cubic RhSi(110) on top of orthorhombic LaInO3(100) | r²SCAN+rVV10 | shortest interfacial contact distance 1.62 Å | interface dipole barrier 1.52 eV
P213 PtAl(111) on R-3m Al4C3(0001) | r²SCAN+rVV10 | shortest interfacial contact distance 2.08 Å | interface dipole barrier 1.02 eV